Computed values

- N$_{5}$Zr$_{4}$ in #12: r2SCAN intermediate principal plasma energy normalized to the largest 0.67, solar-weighted absorptance of a planar surface 65 %, daylight transmittance at a film thickness of 10 nm 83 %, quasi-static Q$_{LSPR}$ (−ε$_{1}$/ε$_{2}$) at 633 nm 0.00, R(633 nm) 26 %, reflectance contrast between polarisations at 633 nm 28 points